Simulation summary

- HfF4(100) carrying one additional HfF4 formula unit, reaction Hf* + 4 F* + 2 CO(g) → HfF4(CO)2(g) at the added Hf atom (originally bonded to 6 F), 1.52 nm² cell: RPBE//r²SCAN+rVV10 (remark: not checked against measurements) net reaction energy per atom removed -0.27 eV
- amorphous GaF3 model, reaction Ga* + 3 F* + H(Me2amd)(g) → Ga vacancy + GaF2(Me2amd)(g) + HF(g) (Me2amd = N,N'-dimethylacetamidinate) at a top Ga atom (originally bonded to 5 F), 1.39 nm² cell: HSE06-D3(BJ)//r²SCAN+rVV10 (remark: r2SCAN+rVV10 missed its lab check on which materials etch; one site of one small amorphous model) net reaction energy per atom removed 2.01 eV
- crystalline Al2O3 (space group R-3c), etch reaction 1/2 Al2O3(s) + 3 HCl(g) + THF(g) → AlCl3(THF)(g) + 1.5 H2O(g): r²SCAN+rVV10 net reaction energy per atom removed -0.13 eV
- crystalline NiF2 (space group P42/mnm), etch reaction NiF2(s) + HCOOH(g) → NiF(HCOO)(g) + HF(g): rev-vdW-DF2//r²SCAN+rVV10 (remark: only r2SCAN+rVV10 has a lab check's verdict) net reaction energy per atom removed 2.36 eV
- bulk LaCl3 (space group P63/m), etch reaction LaCl3(s) + PF3(g) → LaCl3(PF3)(g): ωB97M-V//r²SCAN+rVV10 (remark: only r2SCAN+rVV10 has a lab check's verdict) net reaction energy per atom removed 3.39 eV
- CaF2(111), reaction Ca* + 2 F* + 2 CO(g) → Ca vacancy + CaF2(CO)2(g) at a top Ca atom (originally bonded to 7 F), 1.52 nm² cell: rev-vdW-DF2//r²SCAN+rVV10 (remark: not checked against measurements) net reaction energy per atom removed 5.22 eV
- β-ZrF4(100) slab, reaction Zr* + 4 F* + 2 NMe3(g) → Zr vacancy + ZrF4(NMe3)2(g) at a top Zr atom (originally bonded to 6 F), 1.54 nm² cell: rev-vdW-DF2//r²SCAN+rVV10 (remark: not checked against measurements) net reaction energy per atom removed 0.69 eV
- 6-coordinate surface site on α-AlF3(01-12), reaction Al* + 3 F* + CH3SH(g) → Al vacancy + AlF2(SCH3)(g) + HF(g) at a top Al atom (originally bonded to 6 F), 1.92 nm² cell: RPBE//r²SCAN+rVV10 (remark: r2SCAN+rVV10 missed its lab check on which materials etch) net reaction energy per atom removed 3.99 eV
- ZnF2(101), reaction Zn* + 2 F* + 2 Al(CH3)3(g) → Zn vacancy + Zn(CH3)2(g) + 2 AlF(CH3)2(g) at a top Zn atom (originally bonded to 5 F), 1.32 nm² cell: rev-vdW-DF2//r²SCAN+rVV10 (remark: r2SCAN+rVV10 missed its lab check on which materials etch) net reaction energy per atom removed 0.47 eV
- SrF2(111), reaction Sr* + 2 F* + HBr(g) → Sr vacancy + SrFBr(g) + HF(g) at a top Sr atom (originally bonded to 7 F), 1.29 nm² cell: r²SCAN+rVV10 (remark: this method missed its lab check on which materials etch) net reaction energy per atom removed 6.33 eV
- (110)-oriented α-PdCl2, reaction Pd* + 2 Cl* + 2 H2O(g) → Pd vacancy + Pd(OH)2(g) + 2 HCl(g) at a top Pd atom (originally bonded to 4 Cl), 1.55 nm² cell: r²SCAN+rVV10 (remark: this method missed its lab check on which materials etch) net reaction energy per atom removed 7.01 eV
- fluorinated (110) face of rutile-phase SnO2 carrying 9.3 fluorine atoms per square nanometer, reaction Sn* + 4 F* + 3 Hdmae(g) → Sn vacancy + SnF(dmae)3(g) + 3 HF(g) (dmae = 2-dimethylaminoethoxide) at a top Sn atom (originally bonded to 5 O and 1 F), 1.29 nm² cell: rev-vdW-DF2//r²SCAN+rVV10 (remark: r2SCAN+rVV10 missed its lab check on which materials etch; sensitive to the slab's thickness) net reaction energy per atom removed 4.04 eV
- LiF(100), reaction Li* + F* + THF(g) → Li vacancy + LiF(THF)(g) at a top Li atom (originally bonded to 5 F), 1.18 nm² cell: rev-vdW-DF2//r²SCAN+rVV10 (remark: not checked against measurements) net reaction energy per atom removed 2.94 eV
- crystalline SnF4 (space group I4/mmm), etch reaction SnF4(s) + 4 HCOOH(g) → Sn(HCOO)4(g) + 4 HF(g): HSE06-D3(BJ)//r²SCAN+rVV10 (remark: only r2SCAN+rVV10 has a lab check's verdict) net reaction energy per atom removed 1.45 eV
- bulk TiO2 (space group P42/mnm), etch reaction TiO2(s) + 4 Htfac(g) → Ti(tfac)4(g) + 2 H2O(g) (tfac = trifluoroacetylacetonate): HSE06-D3(BJ)//r²SCAN+rVV10 (remark: only r2SCAN+rVV10 has a lab check's verdict) net reaction energy per atom removed 0.91 eV
- crystalline InF3 (space group R-3c), etch reaction InF3(s) + 3 CH3SH(g) → In(SCH3)3(g) + 3 HF(g): ωB97M-V//r²SCAN+rVV10 (remark: only r2SCAN+rVV10 has a lab check's verdict) net reaction energy per atom removed 2.49 eV
- clean bixbyite Y2O3(111), reaction Y* + 3 CF3COOH(g) → Y vacancy holding 3 H + Y(CF3COO)3(g) at a top Y atom (originally bonded to 5 O), 1.94 nm² cell: r²SCAN+rVV10 (remark: this method missed its lab check on which materials etch) net reaction energy per atom removed -0.98 eV
- crystalline Cu2O (space group Pn-3m), etch reaction 1/2 Cu2O(s) + HCl(g) + NH3(g) → CuCl(NH3)(g) + 0.5 H2O(g): RPBE//r²SCAN+rVV10 (remark: only r2SCAN+rVV10 has a lab check's verdict) net reaction energy per atom removed -0.75 eV
- Fe(110) with an adatom, reaction Fe* + 2 HCl(g) + TMEDA(g) → FeCl2(TMEDA)(g) + H2(g) (TMEDA = tetramethylethylenediamine) at the added Fe atom (originally bonded to 4 Fe), 1.44 nm² cell: rev-vdW-DF2//r²SCAN+rVV10 (remark: not checked against measurements) net reaction energy per atom removed -1.86 eV
- crystalline MgO (space group Fm-3m), etch reaction MgO(s) + 2 HCl(g) + 2 CH3CN(g) → MgCl2(CH3CN)2(g) + H2O(g): r²SCAN+rVV10 net reaction energy per atom removed -0.47 eV
- bulk FeCl2 (space group C2/m), etch reaction FeCl2(s) + en(g) → FeCl2(en)(g) (en = ethylenediamine): r²SCAN+rVV10 net reaction energy per atom removed 0.01 eV
- crystalline PbF2 (space group Fm-3m), etch reaction PbF2(s) + HI(g) → PbFI(g) + HF(g): HSE06-D3(BJ)//r²SCAN+rVV10 (remark: only r2SCAN+rVV10 has a lab check's verdict) net reaction energy per atom removed 1.68 eV
- fluorinated m-ZrO2(-111) with 18.0 F/nm², reaction Zr* + 4 F* + 4 CH3SH(g) → Zr vacancy + Zr(SCH3)4(g) + 4 HF(g) at a top Zr atom (originally bonded to 6 F; already out on the surface, 6.4 Å from its lattice site), in a rebuilt form of the surface, 1.33 nm² cell: r²SCAN+rVV10 (remark: this method missed its lab check on which materials etch; the surface has many rebuilt forms, and lower ones may exist; the surface is metastable, as it has a lower form) net reaction energy per atom removed 6.10 eV
- BaF2(111), reaction Ba* + 2 F* + HCl(g) → Ba vacancy + BaFCl(g) + HF(g) at a top Ba atom (originally bonded to 7 F), 1.48 nm² cell: RPBE//r²SCAN+rVV10 (remark: r2SCAN+rVV10 missed its lab check on which materials etch) net reaction energy per atom removed 4.08 eV